Computed values

Crystal  Symmetry  Case  Theory  Remark  Electron effective mass m* [m_0]
LiH4WNS4  I-4, No. 82  -  rVV10  -  0.92
InAgCaSe3  Cm, No. 8  -  TASK  -  0.29
HgCdMgTe3  Cm, No. 8  -  r2SCAN  -  0.10
Zn3CdSe3Te  R3m, No. 160  -  HSE06  -  0.12
AlCa2AsO6  Fm-3m, No. 225  -  r2SCAN  -  0.35
PtTiBa2O6  Fm-3m, No. 225  -  PBEsol  doubtful  0.40
LaHgO6I  P312  -  PBEsol  -  0.55
BaGeF6  Fm-3m, No. 225  -  AM05  -  0.66
ZrAl2PbO6  P-3m1, No. 164  -  PBEsol  -  1.41
MgCaRb2F6  Fm-3m, No. 225  -  PBEsol  -  0.48
GaIn2Ag3O6  C2/m, No. 12  -  r2SCAN+D4  -  0.32
Ga2BP3  I-4m2, No. 119  cell parameters taken from Al2BP3  LDA  -  0.32
TlSrCsI6  P312, No. 149  -  PBEsol  -  0.66
SnCuLiMgS4  I-4, No. 82  -  PBEsol  -  0.23
InHg2RbSe4  I222, No. 23  -  PBEsol  -  0.26
Au2Cs2Se3S  Amm2, No. 38  -  PBEsol  -  0.55
Cd4BeSeTe4  R3m, No. 160  -  PBEsol+D3(BJ)  -  0.08
ScAsS4  P-1, No. 2  -  r2SCAN+D3(BJ)-ATM  -  1.01
Al3GaInScP6  P3, No. 143  -  r2SCAN+D3(BJ)-ATM  -  0.54
CsCaCO3F  P-6m2  -  TASK  -  1.37
RhLaPoO6  P312, No. 149  -  MGGAC  -  1.27
In2P2S2TeSe5  P1, No. 1  -  r2SCAN  -  0.84
CaCsSbCl6  P312, No. 149  -  PBEsol  -  1.25
CsClF2  R-3m  -  r2SCAN  -  1.64